amorphous In-Ga oxide (In:Ga = 1:2), O atom (bonded to 1 In and 2 Ga; 2.67 Å from the defect) at an O vacancy holding two H (charge +2; as one H on metal and a hydroxyl; the missing O was bonded to 3 Ga; nearest metals Ga at 1.8 Å, Ga at 2.3 Å, Ga at 2.7 Å, Ga at 3.0 Å and Ga at 3.0 Å) by HSE06 on r²SCAN geometries (remark: such values missed their lab check; a learned potential made the glass) → quadrupole coupling C_Q of ¹⁷O 4.29 MHz
C (Fd-3m, #227), complex of Si at a substitutional site and a H interstitial, M_tot = 1 μ_B at q = 0, M_tot = 0 μ_B at q = -1, metastable state at q = 0 by r2SCAN (remark: the pair isn't bound at some charges; such values missed their lab check) → emission width at 0 K (electron capture at charge 0) 0.37 eV, emission width at 0 K (hole capture at charge -1) 0.40 eV
4H-SiC, complex of Si-site Be and a F interstitial, 4H polytype, charge 0, spin 1/2, on the hexagonal site of Si, about Cs symmetry, nucleus: F with 1 C at 1.48 Å and 1 Be at 1.52 Å, part of the defect, 2.29 Å from the atom with the most spin by DD-PBE0 on HSE06 geometries → isotropic ¹⁹F hyperfine coupling a 454 MHz, axial ¹⁹F hyperfine coupling b (A∥ = a + 2b) 36.3 MHz, net spin on the atom (in its Voronoi cell) 0.033 electrons
a shorted capacitor of polar (Pca21) HfO2 (001) between Cr(110) electrodes, 8 cation planes thick, bcc Cr strained to fit the film, abrupt single-domain model, polarization counted from cubic fluorite by PBEsol with a finer k-mesh on r²SCAN+rVV10 geometries (remark: the same calculation in HSE06 missed its lab check; the electrode is strained by up to 5.4%; sensitive to spin) → electron barrier (interface that the polarization points away from) 1.41 eV, electron barrier (interface that the polarization points toward) 1.57 eV, hole barrier (interface that the polarization points away from) 2.98 eV, hole barrier (interface that the polarization points toward) 2.82 eV
bare α-Al2O3(1-102), S atom (in SH; bonded to H, and to Al of the surface; accepting an H bond from O) of reacted H2S (split into SH (on Al) and H (on O)), coverage 0.82 per nm² by HSE06 ΔSCF on r²SCAN+rVV10 geometries (remark: its lab check passed, but had no case like this; other products may be lower) → core-level S 2p3/2 binding energy (from the vacuum level of the adsorbate-free surface, calibrated to one measured line) 167.01 eV
the reaction NH* + O* → OH* + N* on Si-terminated CoSi2(111) precovered with 9.9 N per nm², 1.12 nm² cell by r²SCAN+rVV10//rev-vdW-DF2 (remark: the same calculation in rev-vdW-DF2 missed its lab check on clean surfaces' barriers; the surface itself rearranges; the layer rearranges into a higher form than its reference, and a lower one may exist; an adsorbed state may be short-lived; the program warned about an electronic state; may include a further rebuilding of the surface; a lower minimum lies just before the saddle) → activation barrier from the separately adsorbed reactants 0.56 eV
hydroxylated monoclinic HfO2(-111) surface (2.3 terminal OH/nm², 2.3 bridging OH/nm²), intact adsorbed 2,2,6,6-tetramethyl-3,5-heptanedione (enol), adsorbed at an areal density of 0.57/nm² by r²SCAN on r²SCAN+rVV10 geometries (remark: at best metastable, as a reacted form is lower) → shift of the vacuum level by the adsorbate (relative to the adsorbate-free surface) -0.85 eV
interstitial H near the interfaces of ZrO2 over SiO2 on Si(001), 4.9 Å into a-ZrO2 from interface 2 (first SiO2-ZrO2 interface), bonded to 1 O for q = +1, to 3 Zr for q = -1 by HSE06 (remark: one site in one model) → net spin moment (charge state -1) 0.00 μB, length of the H atom's shortest bond, to Zr (charge state -1) 2.041 Å, intrinsic atomic orbital (IAO) charge of the H atom (charge state -1) -0.32 e
monoclinic Ga2O3, Ga-site W, charge 0, spin 3/2, on the Ga site with 6 O at a mean 2.00 Å, about Cs symmetry, nucleus: O with 2 Ga at 1.82 Å and 1 W at 2.07 Å, 2.07 Å from the atom with the most spin by HSE06 → isotropic ¹⁷O hyperfine coupling a 1.49 MHz, axial ¹⁷O hyperfine coupling b (A∥ = a + 2b) -1.86 MHz, quadrupole coupling eQVzz/h of ¹⁷O 6.17 MHz, field-gradient asymmetry η 0.27, net spin on the atom (in its Voronoi cell) 0.112 electrons, net s spin on the atom (in its PAW sphere) -0.001 electrons
conversion of adsorbed Hf(CH3) and H into adsorbed Hf and CH4 on Si-terminated HfSi(210) (axes b < c < a) by harmonic transition-state theory on rev-vdW-DF2 (remark: this method missed its lab check on barriers; the saddle is only one stage's, and another may be higher; a lower minimum lies just before the saddle; DFT didn't follow the whole path) → log10 of the forward rate constant in s⁻¹ (200 °C, per site at unit coverages) 4.7, log10 of the forward rate constant in s⁻¹ (300 °C, per site at unit coverages) 6.3, log10 of the forward rate constant in s⁻¹ (400 °C, per site at unit coverages) 7.5
diamond cubic Si (Fd-3m), C on Si's site next to Sb on Si's site, net spin 0 μB at charge +1 and 1 μB at charge 0 by HISS (remark: the pair isn't bound at some charges; this method missed its lab check) → transition level above valence band (+1/0) 1.22 eV, transition level below conduction band (+1/0) 0.20 eV
amorphous HfO2/monolayer WSe2 stack, Hf atom (bonded to 6 O at 2.04 to 2.29 Å; 3.4 Å from the defect's centre; 5.1 Å into the amorphous HfO2 from the interface) at interstitial H (charge +1; 6.7 Å into the amorphous HfO2 from the interface) in a stack by HSE06 ΔSCF on HSE06+D3(BJ) geometries (remark: atoms' shifts narrowly missed their lab check; one small model of the interface; includes a wider rearrangement of the stack; the frozen core made Hf's shifts 21% too large in test molecules) → core-level Hf 4f binding-energy shift (relative to the mean line inside the amorphous HfO2 without the defect) 0.60 eV
SiO2/4H-SiC (polar faces), Si atom (bonded to 4 C at 1.78 to 1.93 Å; 2.3 Å from the defect's centre; 4.4 Å into the 4H-SiC from the interface at the Si face (0001) of 4H-SiC) at a Si vacancy (charge -2; 5.8 Å into the 4H-SiC from the interface at the Si face (0001) of 4H-SiC) in a stack by r²SCAN ΔSCF on HSE06 geometries (remark: atoms' shifts narrowly missed their lab check; one small model of the interface; the frozen core made Si's shifts 12% too large in test molecules) → core-level Si 2p binding-energy shift (relative to the same atom without the defect) 0.00 eV
the reaction RuCp2* + O* → Ru(cyclo[CCHCHCHCH])(Cp)* + OH* on Ru(10-11) by harmonic transition-state theory on RPBE//rev-vdW-DF2 (remark: an adsorbate's ring lies on the surface, and has nearly left its metal) → log10 of the backward rate constant in s⁻¹ (300 °C, per site at unit coverages) -11.4
FeCl2 in its bulk form (C2/m), etch reaction FeCl2(s) + en(g) → FeCl2(en)(g) (en = ethylenediamine) by rev-vdW-DF2//r²SCAN+rVV10 (remark: only r2SCAN+rVV10 has a lab check's verdict) → overall reaction energy per atom removed -0.05 eV
WC (P-6m2, #187), migration of the F interstitial, the diffusing fluorine pushes a host carbon atom off its site and takes its place along the way by r²SCAN+rVV10 on rescaled r²SCAN geometries (remark: not checked against measurements; a lower path may have been missed) → migration barrier for diffusion in three dimensions (without zero-point energy) 3.67 eV, migration barrier for diffusion in three dimensions (with zero-point energy from r2SCAN) 3.62 eV
pristine (110) facet of RuAl, recoil ejection of Ru from the surface, kick along the outward normal to the Ru atom, which has 4 Ru-Ru and 6 Ru-Al bonds to the surface and is outermost, 1.00 nm² cell at 0 K, one trajectory after a recoil of 7.863 eV by r²SCAN molecular dynamics → kinetic energy of the Ru along the normal (at 14.7 fs) 7.06 eV, kinetic energy of the Ru along the normal (at 27.36 fs) 5.96 eV, kinetic energy of the Ru along the normal (at 44.26 fs) 4.56 eV, kinetic energy of the Ru along the normal (at 63.91 fs) 3.20 eV, kinetic energy of the Ru along the normal (at 83 fs) 2.19 eV, kinetic energy of the Ru along the normal (at 114.17 fs) 1.16 eV
P (Cmce), cleavage on the (001) plane, black-phosphorus-type structure, axes a < c < b, cut between atomic planes 0.76 Å apart by rev-vdW-DF2 on rescaled r²SCAN+rVV10 geometries (remark: not checked against measurements; may be of another magnetic state) → relaxed work of separation (both faces together, in the 1×1 cell) 1.802 J/m², rigid work of separation (both faces together, unrelaxed) 1.891 J/m², peak traction (in rigid separation, estimated at r2SCAN+rVV10's peak opening) 10.5 GPa
dissociation of MoO2(acac)2* into MoO(acac)2* and O* on Mo(321) predosed with 7.8 H per nm², 1.67 nm² cell, acac: acetylacetonate by r²SCAN+rVV10//rev-vdW-DF2 (remark: the same calculation in rev-vdW-DF2 missed its lab check on clean surfaces' barriers; the barrier may be far too high, as the path may not begin at the reactant's lowest pose; the clean surface was searched harder than the layer; no saddle was found on the path) → energy of the proposed path's top less that on the clean surface, both relative to the gas 1.17 eV
nitrogen vacancy near the SiO2/GaN(1-100) interface, 4.4 Å inside the GaN layer from interface no. 1, 4-fold Ga coordination by TASK (remark: one site in one model; the same calculation in HSE06 missed its lab check) → transition level above valence band of GaN (+1/0) 2.52 eV, transition level above valence band of GaN (0/-1) 2.63 eV
gaseous V(OH)(OEt)3, name: triethoxo(hydroxo)vanadium by r²SCAN-D4//ωB97X-D3(BJ) (remark: not checked against measurements) → vertical ionization energy 6.93 eV, adiabatic ionization energy 6.35 eV, vertical electron affinity 0.19 eV, adiabatic electron affinity 0.90 eV, anion vertical detachment energy 1.48 eV
MgZn7Se8 (F-43m, #216), Se-site Sb, ordered alloy, 16e site, 4 Zn neighbours at a mean 2.47 Å by r²SCAN with HSE06 band edges (remark: this method missed its lab check) → highest stable charge 1 e, lowest stable charge -1 e
reaction Rh(MeCp)(chd)* → Rh(cyclo[CH2CHCHCHCHCH])(MeCp)* + H* on Rh(100), chd: 1,3-cyclohexadiene by harmonic transition-state theory on RPBE//rev-vdW-DF2 (remark: an adsorbed state has a lower form, perhaps behind a barrier; a lower path, on which other bonds change too, may exist; the reactant is unbound in this method, so this means little) → log10 of the forward rate constant in s⁻¹ (200 °C) 3.8, log10 of the forward rate constant in s⁻¹ (300 °C) 5.4, log10 of the forward rate constant in s⁻¹ (400 °C) 6.4
defect complex of an oxygen vacancy and an added hydrogen atom near the a-HfO2/a-Al2O3 heterointerface, 0.9 angstroms inside the HfO2 (amorphous) from interface 1 by TASK (remark: one site in one model; a metastable level in HSE06; the glass itself may hold the carrier; the passivant doesn't stay bonded at the defect; includes a wider rearrangement of the stack; the same calculation in HSE06 missed its lab check) → transition level above valence band of amorphous HfO2 (+3/+2) 4.88 eV, transition level above valence band of amorphous HfO2 (+2/+1) 0.40 eV
a 6-layer stack of MoS2 in AbA BcB CaC BcB CaC AbA stacking, sites lettered from the bottom, anions in capitals by LDA (remark: not checked against measurements) → mean electrostatic potential at layer 2's atoms minus layer 1's (from the bottom) -68.8 mV, mean electrostatic potential at layer 3's atoms minus layer 2's (from the bottom) -81.0 mV, mean electrostatic potential at layer 4's atoms minus layer 3's (from the bottom) 78.9 mV, mean electrostatic potential at layer 5's atoms minus layer 4's (from the bottom) -81.4 mV, mean electrostatic potential at layer 6's atoms minus layer 5's (from the bottom) -96.6 mV
α-quartz GeO2 (P3121, #152), Br interstitial, lowest-energy state along the hop path by HSE06 (remark: not checked against measurements) → lowest principal value of the elastic dipole (positive if it expands the crystal) (charge +1, Fermi level at the valence band top) 4.0 eV, middle principal value of the elastic dipole (positive if it expands the crystal) (charge +1, Fermi level at the valence band top) 4.8 eV, highest principal value of the elastic dipole (positive if it expands the crystal) (charge +1, Fermi level at the valence band top) 7.8 eV
amorphous indium gallium oxide with an atomic In:Ga ratio of 2:1, O atom (bonded to 3 In and 1 Ga at 1.88 to 2.42 Å), undefected host, quenched structure no. 6 by LAK on r²SCAN geometries (remark: such values missed their lab check; a learned potential made the glass) → quadrupole coupling C_Q of ¹⁷O 2.23 MHz
monoclinic ZrO2 (P21/c), F on O's site next to Y on Zr's site, in its lowest form at each charge by HSEsol (remark: the supercell may bias an open shell's anisotropy; unreliable, as a carrier is only weakly bound; not checked against measurements) → slope of the formation energy with tensile biaxial strain in the (001) plane (charge -1, Fermi level at the valence band top) -137 meV/%, slope of the formation energy with tensile strain under uniaxial stress along [100] (charge -1, Fermi level at the valence band top) -105 meV/%
reaction Si3H8* → SiH3SiH2SiH2* + H* on Ru/Si-terminated CsCl-type RuSi(110) precovered with 14.4 Si per nm², simulation cell of 0.97 nm² in the surface plane by r²SCAN+rVV10//rev-vdW-DF2 (remark: not checked against measurements; the surface itself rearranges) → reaction energy (each species adsorbed separately) -0.37 eV
MgO (Fm-3m), F on O's site next to a vacancy of Mg, charge +1, spin 1, about Cs symmetry, nucleus: O with 6 Mg at 2.06 to 2.14 Å, 2.94 Å from the atom with the most spin, mean of 3 alike by HSE06 (remark: HSE06, which gave the structure, may spread the hole too far) → principal ¹⁷O hyperfine value (smallest in size) 1.57 MHz, principal ¹⁷O hyperfine value (middle in size) 1.62 MHz, principal ¹⁷O hyperfine value (largest in size) -6.24 MHz, core-polarization part of the isotropic ¹⁷O hyperfine coupling 2.09 MHz
sulfur-vacancy–nitrogen complex near the interface of amorphous-HfO2-capped monolayer WS2, 1.5 Å from interface 1 in monolayer WS2 by r²SCAN+rVV10 (remark: one site in one model; shallow levels aren't counted) → stable charge with the Fermi level at the VBM of monolayer WS2 0.00 e, stable charge with the Fermi level at the CBM of monolayer WS2 -1 e
amorphous gallium zinc oxide with an atomic Ga:Zn ratio of 1:1, Zn atom (bonded to 3 O and 1 H; to 4 O without the defect; 1.77 Å from the defect) at an O vacancy holding two H (charge 0; as two H on metals; the missing O was bonded to 1 Ga and 2 Zn; nearest metals Ga at 1.8 Å, Zn at 2.0 Å, Zn at 2.1 Å, Zn at 2.8 Å and Zn at 3.7 Å) by r2SCAN (remark: not checked against measurements; a learned potential made the glass; with the core hole its sign may differ) → initial-state Zn 1s binding-energy shift (relative to its element's mean in the defect-free film) 0.34 eV, initial-state Zn 1s binding-energy shift (relative to the same atom without the defect) 0.91 eV